Computed values

Formula; Symmetry; System; Method; Remark; Result; experiment
hexagonal YZnSn; P63/mmc, hexagonal; (0001) plane strained biaxially by +1%; HSE06 hybrid DFT; -; "near-Fermi-level density of states (DOS, window half-width ≈ 0.2 eV) 0.412 states/eV per atom; average in-plane stress (tensile positive) 1.388 GPa"; -
FeF3; Pm-3m; spins parallel; LDA (VWN); -; "near-Fermi-level density of states (DOS, window half-width ≈ 0.4 eV) 0.455 states/eV per atom; spin polarization near the Fermi level -38.82 %; maximum local spin moment 3.739 μB"; FeF3 (pyrochlore, Fd-3m): ordered moment 3.32 μB (for Fe, neutron diffraction)
rhombohedral AuVSe2; R-3m, rhombohedral; pressure: 15 GPa; DFT (PBEsol); -; "near-Fermi-level density of states (DOS, window half-width ≈ 0.2 eV) 0.394 states/eV per atom; avg. Fermi velocity vF 3.866 10⁵ m/s"; -
tetragonal MnFeCo4Ga2; P4/mmm, tetragonal; -; r2SCAN meta-GGA; -; "near-Fermi-level density of states (DOS, window half-width ≈ 0.2 eV) 0.628 states/eV per atom; spin polarization near the Fermi level -22.24 %; maximum local spin moment 3.181 μB; orbital magnetic moment of the most magnetic element 0.015 μB"; -
Sr2AsCl; R-3m; -; DFT (PBEsol); doubtful; εs 14.7; -
trigonal Hf6CN2; P-31m, trigonal; -1.5% equibiaxial strain in (10-10), other strain components zero; DFT (PBEsol); -; "near-Fermi-level density of states (DOS, window half-width ≈ 0.2 eV) 0.857 states/eV per atom; strain energy 9.534 meV per atom; average in-plane stress (tensile positive) -6.890 GPa"; -
tetragonal MnOs4Co2Pd; I4/mmm, tetragonal; -; HSEsol; doubtful: it relaxed to a cell whose proportions differ from the given one's by over 8%; magnetic moment 1.03 μB/atom; -
Sb2AsTe; R-3m; -; TM; -; ΔHf 0.02 eV per atom; -